Compound & System & Theory & Remark & out-of-plane IR intensity per cell [km/mol] \\
\hline
Si(001)-(2×1) slab with the remaining surface sites passivated by hydrogen & band of the antisymmetric Ge-Si stretch of Si bonded to two Cl and two Ge (one mode per cell) at the reacting site after the step SiCl2(g) → SiCl2* (at the two atoms of one dimer (bare Ge and bare Ge)), 2.4 nm² supercell & rev-vdW-DF2 & not checked against measurements; the product may have lower forms & 0.0 \\
amorphous SiO2 with 4.1 OH per nm² & band of the symmetric C-H stretch of CH3 bonded to N (2 modes per cell) at the reacting site after the step O-H* + O-Hf(C5H5)(NMe2)2* → (O)2Hf(C5H5)(NMe2)* + HNMe2 (earlier: HfCp(NMe2)3 binds at O-H and loses NMe2 as HNMe2), 1.5 nm² cell & rev-vdW-DF2 & not checked against measurements; one small patch, and a learned potential made the glass; the product may have lower forms & 110 \\